Calculated properties

Within PBEsol ΔSCF on r2SCAN+rVV10 geometries, an In atom (bonded to 3 C, and to F of the surface) of intact adsorbed InMe3 on amorphous Al2O3 with 7.2 F per nm² (coverage 0.90 per nm²) (remark: not checked against measurements; one small patch, and a learned potential made the glass; the surface is metastable, as it has a lower form; at best metastable, as a reacted form is lower; a bond of the surface opens) is found to have an In 3d5/2 core-level shift vs. In bonded to 3 C in gas-phase TMIn of 1.45 eV.
Within HSE06 ΔSCF on r2SCAN+rVV10 geometries, a surface In atom (bonded to 5 O; 1.5 Å below the adsorbate-free surface's top heavy atom) beside the adsorbed product of the step O-H* + Hf(NEtMe)4 → O-Hf(NEtMe)3* + HNEtMe on bixbyite-phase In2O3(111) after hydroxylation, with 3.4 OH/nm² in bridging positions (coverage 0.56 × 10¹⁴ cm⁻²) (remark: its lab check passed, but had no case like this; the product may have lower forms; less sure, as electrons probably drifted into a level that the hole pulls down) is found to have an indium 3d5/2 core-electron binding energy shift (ΔCEBE) from the same level in the substrate of 0.51 eV.